First-principles data

Calculations on rhombohedral SrIn2SnO6 (space group #146) with DFT-HSE06 yield a computed maximum bandgap in the neighbourhood of the Fermi energy of 3.014 eV and a computed energy gap between occupied and unoccupied states of 3.014 eV. With DFT-PBEsol, we obtain for Te substituting for Si in Al2SiO5 (space group Pnnm) (1 in 4) a computed maximum bandgap in the neighbourhood of the Fermi energy of 3.578 eV and a computed energy gap between occupied and unoccupied states of 3.578 eV. As measured, undoped Al2SiO5 (andalusite, Pnnm) has a band gap of 9.2 eV (300 K, normal-incidence specular reflectance). With DFT-HSE06, we obtain for a neutral Ge-on-P antisite in a sheet of GeP (48-atom cell) (remark: doubtful: a missing or small moment may come from starting with too little spin, or none) a work function φ of 5.79 eV. With DFT-r2SCAN, we obtain for a sheet of CoPtSe4 a work function φ of 5.79 eV. Calculations on a Si dopant on a P site (site 2 of 2) in monoclinic Al3P2As (space group #4) (1 in 16) with SevenNet-0 (machine-learned potential) yield a substitution energy E_sub of 1.75 eV. With PET-OMat-S (machine-learned potential), we obtain for orthorhombic Pd5PtGe3 (space group #38) an E_form of -0.52 eV atom⁻¹. With DFT-PBEsol, we obtain for a (100)-oriented slab of Nb2Au (about 8 Å thick) a work function φ of 3.84 eV. Calculations on LuLaO2 (space group R-3m) with r²SCAN+D3(BJ)-ATM yield an average DOS within approximately ±0.4 eV of the Fermi level of 0.225 states/eV per atom. With vdW-DF, we obtain for a neutral In-on-Al antisite in monoclinic InGa2AlS6 (space group #15) (40-atom cell, from the pure elements) (remark: doubtful: it includes the strain energy of another functional's geometry) an E_form of 1.99 eV. With PET-MAD-S 1.6 (machine-learned potential), we obtain for a Bi dopant on a Sc site in hexagonal ScTe (space group #194) (1 in 16) a substitution energy E_sub of 3.53 eV. Calculations on the orthorhombic FePd3Cu(100) surface (space group #63) (5.8 Å film) with DFT-PBEsol yield an average DOS within approximately ±0.2 eV of the Fermi level of 0.802 states/eV per atom, a spin polarization around the Fermi energy of -64.33 % and a maximum local spin moment of 3.373 μ_B. With MACE-MPA-0 (machine-learned potential), we obtain for a Sb dopant on a Sn site (next to 2 Si and 2 Sn) in triclinic ordered Si0.5Sn0.5 (space group #1) (1 in 16) a substitution energy E_sub of 0.09 eV. With DFT-HSE06, we obtain for the (101) surface of Mg4Pd5Au (space group P4/mmm) (12.6 Å film) (remark: doubtful: it includes the strain energy of another functional's geometry) a surface formation energy of 1.38 J m⁻². Calculations on the (001) surface of HfZrCu3 (space group Cmcm) (8.4 Å film) with vdW-DF3-opt2 (remark: doubtful: it includes the strain energy of another functional's geometry) yield a surface formation energy of 2.05 J m⁻². With DFT-r2SCAN, we obtain for V substituting for Nb (site 2 of 4) in Nb4MoCN4 (space group P3m1) (1 in 16) a substitution energy E_sub of 0.35 eV. With revTPSS, we obtain for MgPb4S4Se (space group Imm2) a reciprocal of the direction-averaged inverse hole effective mass of 0.247 m0.